First-principles data

At the r2SCAN level, the magnesium-containing Σ = 3 (112)[1-10] symmetrical tilt boundary in face-centred cubic Al (sitting substitutionally on Al positions, solute excess counted as 1.28 solute atoms per nm²) (remark: the solute changed the boundary's structure) shows a closest Mg-Al approach of 2.83 angstrom and an expansion normal to the boundary relative to the clean boundary of -0.18 angstrom.

According to r2SCAN, RuAl (CsCl structure) Σ3 (112)[1-10] STGB containing Mg substituted for Ru (4.59 solute atoms/nm²) (remark: the solute changed the boundary's structure) has a closest Mg-Al approach of 2.57 angstrom, a closest Mg-Ru approach of 2.59 angstrom, a Bader charge of the Mg solute of 1.58 e and an expansion normal to the boundary relative to the clean boundary of 0.09 angstrom.